CdS (space group P6<sub>3</sub>mc) was studied in Boltzmann equation in the hybrid HSE06, where its ratio of the best direction's lattice thermal conductivity to the worst's at 300 K by the Boltzmann equation in HSE06 equals 1.19, its lattice thermal conductivity in its worst direction at 300 K by the Boltzmann equation in HSE06 equals 11.00 W/(m K), its mean width of the phonons, as a share of their frequency, in HSE06 at 300 K equals 0.7 % and its mean lattice thermal conductivity at 300 K by the Boltzmann equation in HSE06 equals 12.39 W/(m K). In the lab, CdS (wurtzite, P63mc) shows a thermal conductivity of 0.16 W/(cm K), or 16 W/(m K) (298 K).
NiMn<sub>2</sub>Ti<sub>3</sub>(PO<sub>4</sub>)<sub>6</sub> (space group R3) was studied in r2SCAN+U, where its bulk modulus equals 132 GPa.
MgGeP<sub>2</sub> (space group I-42d) was studied in HSE06, where its calculated least direct gap equals 2.07 eV. Experimentally, MgGeP2 (sphalerite, F-43m) has a band gap of 2.0 eV.
InAl<sub>7</sub>N<sub>8</sub> (space group Cm) was studied in r2SCANh, where its calculated band gap equals 4.5 eV.
Within r2SCAN, Sc<sub>3</sub>TeSe<sub>3</sub> (space group I4<sub>1</sub>32) is found to have a net moment of 0.0 μB per atom.
Within r2SCAN+U, RaCr<sub>2</sub>O<sub>6</sub> (space group Cmcm) (remark: without scattering by spins) is found to have a lattice thermal conductivity along a at 300 K by the Boltzmann equation in r2SCAN+U of 1.20 W/(m K), a lattice thermal conductivity along b at 300 K by the Boltzmann equation in r2SCAN+U of 1.49 W/(m K), a lattice thermal conductivity along c at 300 K by the Boltzmann equation in r2SCAN+U of 4.63 W/(m K), a lattice thermal conductivity in its best direction at 300 K by the Boltzmann equation in r2SCAN+U of 4.63 W/(m K) and a mean lattice thermal conductivity with one isotope of each element at 300 K by the Boltzmann equation in r2SCAN+U of 2.47 W/(m K).
the Ba<sub>3</sub>InSe<sub>4</sub>Cl(112) surface (space group I4/mcm) was studied in r2SCAN, where its surface energy equals 0.4 J/m².
Within r2SCAN, Sc<sub>2</sub>WC<sub>2</sub> (space group C2/c) is found to have a bulk modulus of 158 GPa.
Within r2SCAN+U, MnTi2F9 (space group Cc) is found to have a bulk modulus of 16 GPa.
Within r2SCAN+U+rVV10, MoI<sub>3</sub> (space group P6<sub>3</sub>/mcm) is found to have a calculated band gap of 2.1 eV.
Within HSE06, CsCl-type SmTe is found to have a volume of 28 Å³ per atom.
the La<sub>11</sub>Ru<sub>4</sub>Cd<sub>9</sub>(110) surface (space group Cmmm) was studied in r2SCAN, where its work function equals 2.8 eV.